Simulation summary

Calculations on wurtzite AlN doped with 41.7% Sc on the cation sites (film orientation (0001), biaxial strain -2%, one Al$_{28}$Sc$_{20}$N$_{48}$ SQS, switching path: uniform, via layered hexagonal) with PBEsol yield a spontaneous polarization (half the charge switched along c) of 114.7 μC/cm².

With DD-PBE0 on HSE06 geometries, we obtain for C on O's site next to N on O's site in beta-Ga2O3 (C2/m) (charge 0, spin 1/2, on the O site with 3 Ga at a mean 1.87 Å and the O site with 3 Ga at a mean 1.87 Å, about Cs symmetry, nucleus: Ga with 3 O at 1.83 to 1.84 Å and 1 N at 1.97 Å, 2.75 Å from the atom with the most spin, mean of 2 alike) (remark: this charge is never the stable one; the isotropic part lacks core polarization) an isotropic ⁶⁹Ga hyperfine coupling a of 173 MHz and an axial ⁶⁹Ga hyperfine coupling b (A∥ = a + 2b) of 12.0 MHz.

With r2SCAN, we obtain for a Ga atom (bonded to 5 O; 3.98 Å from the defect) at interstitial H (charge -1; as H on metal; nearest metals Zn at 1.8 Å, In at 1.8 Å, Ga at 2.6 Å, Zn at 2.9 Å and Zn at 3.0 Å) in amorphous InGaZnO_x (In/Ga/Zn molar ratio 1/3/2) (remark: not checked against measurements; a learned potential made the glass; usually not the lowest form at this charge; without the cell's charged background, about 0.2 eV higher per unit of positive charge; with the core hole its sign may differ) an initial-state Ga 1s binding-energy shift (relative to its element's mean in the defect-free film) of 0.01 eV and an initial-state Ga 1s binding-energy shift (relative to the same atom without the defect) of -0.20 eV.

Calculations on the gas-phase reaction BiH2I → BiH2 + I with a collision-limit estimate on ωB97M-V//PBE0-D3(BJ) (remark: not checked against measurements) yield a log10 of an upper bound on the high-pressure rate constant in s⁻¹ (200 °C) of -4.4, a log10 of an upper bound on the high-pressure rate constant in s⁻¹ (300 °C) of -0.9 and a log10 of an upper bound on the high-pressure rate constant in s⁻¹ (400 °C) of 1.5.